1. the gas-phase ligand exchange InH(CH3)2 + SiH4 → InH2(CH3) + SiH3CH3: PW6B95-D3(BJ)//ωB97X-D3(BJ) (remark: not checked against measurements) enthalpy of the singlet transition state relative to the separated reactants at 298 K 118.7 kJ/mol
2. zinc-blende gallium arsenide (F-43m), Mg_Ga-H_i pair, most favourable atomic arrangement for each defect charge: DFT-HSE06 (remark: the pair may not be bound) Ω_rel for q = -2 with E_F at the valence-band maximum 10.5 Å^3, Ω_rel for q = -2 with E_F at the conduction-band minimum -27.3 Å^3, minimum dE_f/dε over defect orientations for biaxial tensile strain in the (001) plane, q = -2, E_F at the VBM -60 meV/%, max. slope of formation energy vs. (001) biaxial tensile strain across orientational variants of the defect, q = -2, E_F = VBM -43 meV/%, rate of change of the formation energy with uniaxial-stress tensile strain along [110], q = -2, Fermi energy at the valence band edge, lowest value over orientations -39 meV/%, upper limit over orientations of the formation energy vs. tensile strain slope, uniaxial stress along [110], charge -2, Fermi energy at the valence band edge -4 meV/%
3. beta-silicon nitride, Tc_Si defect, charge +1, spin 1, about Cs symmetry, nucleus: Si with 4 N at 1.72 to 1.76 Å, 3.23 Å from the atom with the most spin, mean of 2 alike: DD-PBE0 on HSE06 geometries net spin within the atom's Voronoi cell 0.011 electrons
4. the reaction SiH3N(C(CH3)(NCH(CH3)2))(CH(CH3)2)* → iPr-amd* + SiH3* on Co/Si-terminated CoSi2(110), iPr-amd: N,N'-diisopropylacetamidinate: optB88-vdW//rev-vdW-DF2 (remark: the same calculation in rev-vdW-DF2 missed its lab check; the path may rise further; it probably has a faster way to split; only an estimate, as no saddle converged) energy of the activated complex relative to the reactant in the gas phase -0.86 eV
5. amorphous oxide of In and Ga in the atomic ratio 2:1, nearest metal to an H on metal at an O vacancy holding two H (charge 0): DFT-r2SCAN (remark: such values missed their lab check; a learned potential made the glass; some sites aren't minima in HSE06; some sites include a lasting rearrangement of the glass) arithmetic mean of the unsigned ⁷¹Ga quadrupole couplings C_Q (eQV_zz/h) at 9 such gallium sites 18.5 MHz, smallest magnitude of the ⁷¹Ga quadrupole coupling constant C_Q over 9 sites where the metal is Ga 6.9 MHz, maximum absolute ⁷¹Ga quadrupolar coupling constant C_Q among 9 sites where that atom is Ga 35.3 MHz, ⁷¹Ga NMR C_Q magnitude spread (1σ, 9 sites where that atom is Ga) 9.0 MHz, mean ⁷¹Ga NQCC magnitude C_Q, averaged over the 5 sites bonded to 3 O and 1 H 18.0 MHz, mean ⁷¹Ga NQCC magnitude C_Q, averaged over the 4 sites bonded to 4 O and 1 H 19.3 MHz
6. rutile titanium dioxide (P4_2/mnm), Ir_Ti defect, net spin moment: 1 μB for charge 0, 0 μB for charge -1: DD-r2SCAN (remark: depends on the cell's size) configuration coordinate displacement ΔQ for the 0/-1 transition 1.59 amu^½ Å, maximum ionic displacement between the 0 and -1 charge states 0.09 Å
7. monoclinic gallium oxide, N_O-V_O pair, 3-fold Ga-coordinated O site (mean distance 1.91 Å) and 4-fold Ga-coordinated O site (mean distance 2.01 Å), total magnetic moment 1 μB for q = 0 and 0 μB for q = -1, metastable configuration for q = -1: HSE06 + one-dimensional multiphonon theory (remark: one charge is never the lowest (negative U); near or past the s-wave limit, so it only shows fast capture; such values missed their lab check badly, and real capture can be far faster) direct multiphonon-emission cross section for conduction-band electron capture at 300 K, q = 0 1.8e-13 cm², direct multiphonon-emission cross section for conduction-band electron capture at 150 K, q = 0 2.8e-13 cm², direct multiphonon-emission cross section for conduction-band electron capture at 450 K, q = 0 1.4e-13 cm², electron capture coefficient C_n at 300 K by direct multiphonon capture, initial charge state 0 4.1e-06 cm³/s, local Arrhenius activation energy of the electron-capture cross-section σ_n at about 300 K, trap charge 0 before capture -0.02 eV
8. 5-layer stack of H-MoTe2 in AbA BcB CaC BcB AbA stacking, stacking order: bottom → top, anions: uppercase: r2SCAN+rVV10 (remark: not checked against measurements) site-averaged electrostatic potential difference φ_5 − φ_4 (layers indexed bottom to top) 45.0 mV, areal density of electrons transferred upward from layer 4 to layer 5 -1.45 ×10¹² cm⁻²
9. wurtzite AlN with Mg and Zr substituting for 12.5% and 12.5% of all cations, respectively, and successively filling neighboring (0001) planes, stress: 0, cell: Al36Mg6Zr6N48, polarization switching: homogeneous, path: via layered hexagonal: r2SCAN+rVV10 average volume per cation in the transition-state structure 21.45 Å^3, axial ratio c/a at the transition state 1.283, calculated band gap (at the transition state) 2.96 eV
10. diamond-cubic Ge (Fd-3m), Cd on Ge's site, at the measured lattice, charge 0, spin 1, about C3v symmetry, nucleus: Ge with 4 Ge at 2.41 to 2.45 Å, 2.41 Å from the atom with the most spin, mean of 3 alike: DFT-HSE06 (remark: probably depends on the cell's size; sensitive to the k-mesh; the isotropic part lacks core polarization) ⁷³Ge A-tensor principal component with the smallest absolute value 0.81 MHz, ⁷³Ge A-tensor principal component (second largest in magnitude) 1.50 MHz, ⁷³Ge A-tensor eigenvalue of largest magnitude 1.97 MHz
11. PZT 50/50 (Pb2ZrTiO6) (R3m), Ir_Ti defect: DD-RSH-CAM (remark: spin-orbit coupling matters here, and is left out; less sure for a partly filled d or f shell) (5-/-) defect level above the top of the valence band 3.37 eV, (5-/-) defect level below the bottom of the conduction band 1.04 eV
12. transition state of the gas-phase silylation Mo(CH2CHCH2)Cp(CO)2 + SiHCl3 → Mo(SiCl3)Cp(CO)2 + CH3CHCH2, reaction path with spin multiplicity 1: ωB97X-D3(BJ) imaginary-mode wavenumber (magnitude) 908 1/cm, length of the extra molybdenum-hydrogen bond connecting the two reaction partners 1.69 Å, Mo–H Mayer BO (additional inter-reactant bond) 0.58, length of the extra carbon-silicon bond connecting the two reaction partners 3.02 Å, C–Si Mayer BO (additional inter-reactant bond) 0.13, sum of Hirshfeld atomic charges Σq over the fragment from reactant 1 0.23 e
13. ferroelectric Pca2_1 HfO2(001) film sandwiched between W(110) electrodes under short-circuit conditions, 8 cation planes thick, bcc W strained to fit the film, abrupt single-domain model, polarization counted from cubic fluorite, with 1/2 O added for each outermost cation at its top interface, polarized away from the top interface: TASK on r2SCAN+rVV10 geometries (remark: the same calculation in HSE06 missed its lab check) electron barrier height for polarization directed away from the interface 2.54 eV, n-type SBH (polarization into the interface) 2.85 eV, hole barrier Φ_h at the interface with negative bound polarization charge 3.31 eV, hole injection barrier at the electrode to which the polarization points 3.00 eV
14. cubic aluminum arsenide, Cu_Al defect, most favourable atomic arrangement for each defect charge: DFT-HSE06 (remark: not checked against measurements) formation energy relative to the unstrained crystal at -1.5% hydrostatic volume strain, charge -1, Fermi energy at the valence band edge -22 meV, formation energy relative to the unstrained crystal at +1.5% hydrostatic volume strain, charge -1, Fermi energy at the valence band edge 18 meV, change in defect formation energy at -2% biaxial strain in the (001) plane, most favorable orientation, charge state -1, Fermi level at the VBM -179 meV, change in defect formation energy at +2% biaxial strain in the (001) plane, most favorable orientation, charge state -1, Fermi level at the VBM -224 meV, formation energy at -1% strain under [110] uniaxial stress relative to the unstrained crystal, charge state -1, energetically most favourable orientation, Fermi level at the valence band maximum -111 meV, formation energy at +1% strain under [110] uniaxial stress relative to the unstrained crystal, charge state -1, energetically most favourable orientation, Fermi level at the valence band maximum -55 meV
15. tetragonal (P42/nmc) ZrO2 with Mg on 6.25% of the cation sites and Ta on 12.5% of the cation sites, stress-free, one quasi-random Zr26Ta4Mg2O64 cell: HSE06 on r2SCAN+rVV10 geometries (remark: the same calculation in r2SCAN+rVV10 missed its lab check) energy relative to the polar orthorhombic Pca2_1 phase 26.6 meV per formula unit
16. V_O with 2 N substituting for 2 adjacent O, near the amorphous Al2O3/amorphous InGaZnO4 interface, 0.6 Å into the a-Al2O3 from interface 1: DFT-r2SCAN (remark: one site in one model; shallow levels aren't counted; involves a charge at which two N have bonded as N2 or its anion; includes a wider rearrangement of the stack) energetically favored charge state with the Fermi level at the top of the valence band of amorphous InGaZnO4 6 e
17. non-crystalline In–Ga–Zn oxide with [In]:[Ga]:[Zn] = 3:2:1, O atom (bonded to 2 In and 1 Ga at 1.82 to 2.16 Å), sample 6, generated by quenching, no defect introduced: r2SCAN with semicore states (remark: such values missed their lab check; a learned potential made the glass) ¹⁷O QCC (C_Q) 4.75 MHz
18. SnF4(001), reaction SnI2* + F* + HI(g) → SnI3* + HF(g) at a top Sn atom (originally bonded to 6 F), 1.65 nm² cell: RPBE//r2SCAN+rVV10 (remark: not checked against measurements; a state may be metastable) ΔE_uptake of the ligand -0.48 eV
19. OsAl (Pm-3m), free-standing 4.03 nm thick (110) film, 19 atomic layers, 300 K, current along [001], by projection on atomic spheres: DFT-r2SCAN relative contribution of atomic layer 7 from the top (aluminum and osmium) to the ballistic conductance 5.1 %, relative contribution of atomic layer 8 from the top (aluminum and osmium) to the ballistic conductance 5.1 %, relative contribution of atomic layer 9 from the top (aluminum and osmium) to the ballistic conductance 5.1 %, relative contribution of atomic layer 10 from the top (aluminum and osmium) to the ballistic conductance 5.1 %, relative contribution of atomic layer 11 from the top (aluminum and osmium) to the ballistic conductance 5.1 %, relative contribution of atomic layer 12 from the top (aluminum and osmium) to the ballistic conductance 5.2 %
20. molybdenum disilicide (MoSi2) (P6_222), C40 phase, pure shear stress on the (0001) plane in the [-12-10] direction: DFT-PBEsol (remark: the same calculation in r2SCAN missed its lab check; treated as a metal, though r2SCAN gives it a small gap) ideal shear strength (ISS) taken as the first peak in true stress 24.3 GPa
21. o-phase Hf0.5Zr0.5O2 MIM stack with TiN(111) as both electrodes, added N atom (bonded to 3 Ti at 2.13 to 2.17 Å and 2 Zr at 2.17 to 2.27 Å; 1.4 Å outside the electrode's outer plane that the polarization points towards) at interstitial N (1.4 Å outside the electrode's outer plane that the polarization points towards) in a stack: LAK ΔSCF on r2SCAN geometries (remark: atoms' shifts narrowly missed their lab check; one small model of the interface; the stack's own moments are left out) N 1s CEBE (zero at E_F, scale calibrated to one measured line) 396.85 eV, N 1s core-electron binding energy (CEBE) minus its mean inside the electrode without the defect -0.14 eV
22. N diffusion along the Σ9 (114)[1-10] symmetric tilt grain boundary in bcc W: RPBE (remark: the same calculation in r2SCAN missed its lab check) segregation energy, E_seg, with respect to the most stable bulk site in W (negative for attraction) -2.43 eV
23. Al(Me-amd)Cl adsorbed on Al/Ru-terminated RuAl(110), Me-amd: N,N'-dimethylacetamidinate: rev-vdW-DF2 minimum bond length from adsorbed-species aluminum to surface ruthenium 2.48 Å, shortest bond between an Al atom of the adsorbate and an Al atom of the surface 3.03 Å, minimum bond length from adsorbed-species nitrogen to surface ruthenium 2.29 Å, d_max(Al-N) within the adsorbate 2.01 Å, d_max(C-N) within the adsorbate 1.47 Å, d_Al–C of the adsorbed species 2.42 Å
24. hexagonal lanthanum oxide (P-3m1), Ge_La defect, net spin moment: 0 μB for charge +1, 1 μB for charge 0: HSE06 + one-dimensional multiphonon theory (remark: one charge is never the lowest (negative U); from an extrapolated curve; other routes probably dominate; such values missed their lab check badly, and real capture can be far faster) direct multiphonon-emission cross section for conduction-band electron capture at 300 K, q = +1 4.6e-16 cm², direct multiphonon-emission cross section for conduction-band electron capture at 150 K, q = +1 7.3e-16 cm², direct multiphonon-emission cross section for conduction-band electron capture at 450 K, q = +1 3.4e-16 cm², electron capture coefficient C_n at 300 K by direct multiphonon capture, initial charge state +1 5.3e-09 cm³/s, local Arrhenius activation energy of the electron-capture cross-section σ_n at about 300 K, trap charge +1 before capture -0.02 eV
25. amorphous oxide of In and Zn in the atomic ratio 1:2, O atom (bonded to 4 Zn; 2.81 Å from the defect) at an O vacancy (charge +2; the missing O was bonded to 2 In and 2 Zn; nearest metals Zn at 2.3 Å, Zn at 2.3 Å, In at 2.7 Å, In at 3.0 Å and Zn at 3.0 Å): DFT-r2SCAN (remark: not checked against measurements; a learned potential made the glass; without the cell's charged background, about 0.2 eV higher per unit of positive charge; with the core hole its sign may differ) initial-state O 1s core-level binding energy shift relative to the O average in the defect-free film 0.32 eV, initial-state O 1s core-level shift (CLS) from the same atom's binding energy in the pristine structure 0.52 eV
26. silicon carbide (SiC) (F-43m), Al substituting for Si at the Si core of a 30° Shockley partial, Burgers vector 1/6⟨112⟩, line along ⟨110⟩, glide plane (111), core structure: glide set, with its core atoms paired along the line, one defect per 12.3 Å of line: DFT-r2SCAN shortest interatomic distance to Al at the core in charge state +1 1.89 Å, Löwdin charge on Al at the dislocation core in charge state +1 0.89 e, distance of the lowest-energy site from the dislocation core centre, charge state +1 0.6 Å, percentage excess in Voronoi volume, in the pristine core, at its preferred site in charge state +1 11.9 %
27. amorphous oxide of In and Zn in the atomic ratio 1:5, O atom (of a hydroxyl; neighbours Zn at 1.97 Å (which has 4 O), Zn at 2.09 Å (4 O), Zn at 2.22 Å (5 O); H at 0.993 Å; 0.99 Å from the defect) at interstitial H (charge +1; as a hydroxyl; nearest metals Zn at 2.3 Å, Zn at 2.4 Å, Zn at 2.5 Å, Zn at 2.5 Å and Zn at 2.8 Å), spectrum broadened by 1 eV, photon energies calibrated using the experimental ZnO peak: r2SCAN with a full core hole (remark: not checked against measurements; a learned potential made the glass) oxygen K-edge photoabsorption cross section at peak 1 of 2 0.92 Mb, oxygen K-edge photoabsorption cross section at peak 2 of 2 1.37 Mb
28. the reaction Al(CH3)3* + NiCl2* → Al(CH3)3Cl* + NiCl* on Al-terminated NiAl(100): rev-vdW-DF2 (remark: this method missed its lab check; only an estimate, as no saddle converged; further bonds break past the saddle) transition-state energy relative to the separately adsorbed reactants 0.21 eV
29. Si dangling-bond defect of the Si_2O≡Si type near the interface of HfSiO4 on Si(001), 0.6 Å into the Si from interface 2, the lower (001) face of Si against HfSiO4, total charge 0, reaction: Si-H → H in one of that atom's back bonds: HISS + transition-state theory with a kT/h prefactor (remark: one path at one site in one model; the same calculation in HSE06 missed its lab check) log10 k_f (k_f in s⁻¹, ZPE-corrected) at 125 °C -15.6, log10 k_f (k_f in s⁻¹, ZPE-corrected) at 400 °C -3.7, log10(k_rev/s⁻¹) with zero-point energy correction at 125 °C 11.0, log10(k_rev/s⁻¹) with zero-point energy correction at 400 °C 12.0
30. non-crystalline In–Ga–Zn oxide with [In]:[Ga]:[Zn] = 4:1:1, O atom (bonded to 3 In and 1 Ga; 3.37 Å from the defect) at an O vacancy holding one H (charge +1; as H on metal; the missing O was bonded to 4 In; nearest metals In at 2.1 Å, In at 2.3 Å, In at 2.5 Å, In at 2.6 Å and Ga at 3.3 Å): HSE06 on r2SCAN geometries (remark: such values missed their lab check; a learned potential made the glass) ¹⁷O QCC (C_Q) -2.70 MHz
31. Ir(111) surface with a 1/4 ML (2×2) oxygen overlayer in fcc hollow sites, O atom (in Cl3MoO; bonded to Mo, and to Ir of the surface) of reacted MoOCl4 (split into Cl3MoO (on Ir and O) and Cl (on Ir)), surface concentration Γ = 0.98 nm⁻²: r2SCAN ΔSCF on r2SCAN+rVV10 geometries (remark: not checked against measurements; other products may be lower) ΔBE(O 1s) vs. O bonded to Mo in MoOCl4(g) (adsorbate-free surface work function Φ added) -3.09 eV, O 1s BE shift, initial-state part (adsorbate-free surface WF added, reference: O bonded to Mo in gas-phase MoOCl4) -0.37 eV, O 1s BE shift due to final-state effects, referenced to O bound to Mo in MoOCl4 vapor (WF of the adsorbate-free surface added to the BE) -2.72 eV
32. gaseous InBr3(NCMe), name: (acetonitrile)tribromoindium: binary-encounter-Bethe (BEB) theory on G0W0 levels//ωB97X-D3(BJ) (remark: this method missed its lab check) maximum total electron ionization cross section σ_max 23.5 Å²